{"compound": "Hg5SSe4", "space_group": "No. 139", "method": "SevenNet-l3i5 (machine-learned potential)", "elastic constant C44 [GPa]": 17.71, "Poisson's ratio (Hill)": 0.377, "aggregate compressional wave velocity VP [km/s]": 2.829, "polycrystalline transverse sound velocity [km/s]": 1.259, "Debye temperature from elastic constants [K]": 146.5}
{"compound": "Cu4HfSc6Zr", "space_group": "No. 139", "method": "PET-OMat-S (machine-learned potential)", "Voigt–Reuss–Hill shear modulus [GPa]": 37.57, "isotropic Young's modulus in the Voigt–Reuss–Hill (VRH) scheme [GPa]": 97.47, "frequency of the highest optical mode at Γ in the computed cell [cm^-1]": 239.2, "mixing energy relative to Sc3HfCu2 and Sc3ZrCu2 in the P4/mmm structure [meV per atom]": 1.645, "Poisson's ratio (Hill)": 0.297, "aggregate compressional wave velocity VP [km/s]": 4.774}
{"compound": "Ca2Mg2SeS3", "space_group": "Amm2", "method": "SevenNet-0+D3(BJ) (machine-learned potential)", "remark": "doubtful: the cell and its end members may not have kept one structure", "mixing energy relative to CaMgS2 and CaMgSe2 in the Cmcm structure [meV per atom]": 4.763}
{"compound": "Ba5Mg", "space_group": "No. 189", "method": "GGA-PBEsol", "remark": "without LO-TO splitting", "highest optical phonon frequency at Γ [cm^-1]": 112}
{"compound": "IrPtW2", "space_group": "No. 123", "method": "GGA-PBEsol", "bulk modulus B [GPa]": 343}
{"compound": "CaLa2Au", "space_group": "R-3m", "method": "HSE", "remark": "without LO-TO splitting", "highest optical phonon frequency at Γ [cm^-1]": 118}
{"compound": "YInAl2N4", "space_group": "I-4", "method": "B3PW91", "calculated bandgap [eV]": 3.4}
{"compound": "La2O2Zn", "space_group": "No. 139", "method": "PET-OMat-S (machine-learned potential)", "elastic constant C44 [GPa]": 16.46, "Poisson's ratio (Hill)": 0.285, "aggregate compressional wave velocity VP [km/s]": 3.777, "polycrystalline transverse sound velocity [km/s]": 2.069, "Debye temperature from elastic constants [K]": 244.3}
{"compound": "HfMg3Ni6Zr2", "space_group": "No. 71", "method": "PET-OMat-S (machine-learned potential)", "bulk modulus B [GPa]": 121}
{"compound": "Cu2GeS2Se", "space_group": "No. 44", "system": "(001) plane strained biaxially by +0.5%", "method": "r²SCAN", "longest Ge–neighbour distance in the first coordination sphere [Å]": 2.467, "lattice strain Δd/d0 of the (001) planes [%]": -0.600}
{"compound": "InY2Zn", "space_group": "No. 225", "system": "under biaxial strain of +1.5% in the (110) plane, other dimensions fixed", "method": "r²SCAN", "lowest zone-centre optic mode frequency (negative when imaginary) [cm^-1]": 100.7}
{"compound": "GaInSSe", "space_group": "R3m", "method": "GGA-PBEsol", "bulk modulus B [GPa]": 52}
{"compound": "CeCuOS", "space_group": "No. 129", "method": "r²SCAN", "calculated bandgap [eV]": 0.0}
{"compound": "Ca2ZnF6", "space_group": "P-3m1", "method": "HSE", "calculated direct gap Eg,dir [eV]": 7.722}
{"compound": "Ga3PSb2", "space_group": "No. 156", "system": "shear strain of +1.5% between the [0001] and [11-20] directions", "method": "HSE", "calculated bandgap [eV]": 0.0}
{"compound": "S2Sb4Se3Te", "space_group": "No. 6", "method": "HSE06+D3(BJ)", "calculated bandgap [eV]": 0.6}
{"compound": "LaPdSn", "space_group": "No. 189", "system": "uniaxial strain ∥ [11-20]: +1.5%", "method": "TM", "DOS near EF (about ±0.2 eV) [states/eV per atom]": 0.300}
{"compound": "LuN2Ta", "space_group": "No. 194", "method": "r²SCAN", "remark": "without LO-TO splitting", "highest optical phonon frequency at Γ [cm^-1]": 678}
{"compound": "Fe4HfPd", "space_group": "No. 216", "method": "r²SCAN", "formation energy [eV atom⁻¹]": -0.2}
{"compound": "Pd5Se2Sn", "space_group": "No. 139", "system": "(001) plane strained biaxially by +1.5%", "method": "HSE06+D3(BJ)", "DOS near EF (about ±0.2 eV) [states/eV per atom]": 0.339, "strain-induced change in total energy [meV per atom]": 3.537, "average in-plane stress (tensile positive) [GPa]": 2.053}
{"compound": "Al2CoPt", "space_group": "No. 26", "method": "PET-OMat-S (machine-learned potential)", "bulk modulus B [GPa]": 149}
{"compound": "B2Ni2Sc", "space_group": "No. 15", "method": "MACE-MPA-0 (machine-learned potential)", "volume per atom [A^3/atom]": 11}
{"compound": "CdO4Sn2Zn", "space_group": "No. 6", "method": "optB88-vdW", "volume per atom [A^3/atom]": 16}
{"compound": "F8SiSr2", "space_group": "No. 12", "method": "r2SCAN+D3(BJ)", "lowest zone-centre optic mode frequency (negative when imaginary) [cm^-1]": 75.49, "mean high-frequency relative permittivity": 2.044, "long-wavelength refractive index n∞ averaged over polarisation directions": 1.430}
{"compound": "Cu2GaInSe2Te2", "space_group": "No. 5", "method": "r²SCAN", "a-axis length [Å]": 8.378, "lattice parameter b [Å]": 11.81, "unit-cell edge length c [Å]": 5.924, "density [g/cm3]": 5.798, "avg. NN distance rNN [Å]": 2.499, "angle between the a and c axes of the conventional cell [deg]": 134.9}
{"compound": "C4GeSi3Sn2", "space_group": "No. 156", "method": "GGA-PBEsol", "bulk modulus B [GPa]": 136}
{"compound": "Bi2In2Te5", "space_group": "No. 164", "method": "rVV10", "lowest zone-centre optic mode frequency (negative when imaginary) [cm^-1]": 25.36}
{"compound": "Mo3O12W", "space_group": "No. 8", "system": "under biaxial strain of +2.4% in the (001) plane, other dimensions fixed", "method": "r²SCAN", "remark": "without LO-TO splitting", "highest optical phonon frequency at Γ [cm^-1]": 992}
{"compound": "Se3SnTeZn3", "space_group": "No. 6", "method": "GGA-PBEsol", "remark": "without LO-TO splitting", "highest optical phonon frequency at Γ [cm^-1]": 221}
{"compound": "In4AsPSb2", "space_group": "I-4", "method": "Hartree-Fock", "volume per atom [A^3/atom]": 32}
{"compound": "CrRh3", "space_group": "No. 221", "method": "r²SCAN", "DOS near EF (about ±0.2 eV) [states/eV per atom]": 0.973, "average electron speed at the Fermi level [10⁵ m/s]": 5.064, "electron spin polarization in an energy window around EF [%]": 22.69, "largest local magnetic moment (spin contribution) [μB]": 2.809}
{"compound": "SnZr2Se3Te3", "space_group": "Cm", "method": "GGA-PBEsol", "remark": "doubtful: it includes the strain energy of another functional's geometry", "formation energy [eV atom⁻¹]": -0.8}